compound  space group  system  theory  remark  result
L12 AlPt₃  -  -  HISS  -  theoretical Eg 0.00 eV
Rh2Co3  R-3m  -  optPBE-vdW  -  density of states N(E) averaged over approximately EF ± 0.2 eV 1.411 states/eV per atom; spin polarization near EF -24.98 %; largest on-site spin moment 1.803 Bohr magnetons
Hg2ZnCd7S4Se6  Cm  -  DFT (r2SCAN)  -  directional harmonic mean hole mass ⟨1/mh*⟩⁻¹ 0.227 m0; alloy formation enthalpy from the R3m parent compounds HgZn₄S₂Se₃ and HgCd₄S₂Se₃ 2.429 meV/atom
Zn₂HgBeS₄  R3m, rhombohedral  Cu incorporated on the Zn sublattice (site 2 of 2), on 1 of 8 sublattice sites  DFT-PBEsol  doubtful: the moment doesn't fit the electron count, so bands are partly filled on this k-mesh  net μ_spin per cell 0.557 Bohr magnetons; largest on-site spin moment 0.122 Bohr magnetons
Mn₃TeO₈  P2, monoclinic  neutral O self-interstitial, simulation box of 24 atoms  HSEsol  -  net μ_spin per cell 22 Bohr magnetons; largest on-site spin moment 3.501 Bohr magnetons
AgBaSb  I4₁md, tetragonal  (100) surface plane, 7.1 Å thick film  DFT (r2SCAN)  -  E_surf 0.84 J/m2
WC-type ZrSe  -  neutral Se-on-Zr antisite defect, simulation box of 54 atoms  DFT (r2SCAN)  -  average outward relaxation of the first-neighbor shell around the defect 0.166 Å; largest displacement magnitude among host-lattice atoms 0.477 Å
Ca2Ni2Zn  Immm  (100) surface, 8.2 Å film  HSE03  doubtful: it includes the strain energy of another functional's geometry  E_surf 0.92 J/m2